At the LDA level, Fe2In in P-3m1 (keeping the Fe2Al lattice) shows a D(E) averaged from about 0.2 eV below to about 0.2 eV above E_F of 0.832 states/eV per atom, a mean Fermi velocity ⟨v_F⟩ of 3.567 10⁵ m/s, a spin polarization ratio near the Fermi energy of -18.84 % and a largest atomic spin magnetic moment of 1.882 μ_B.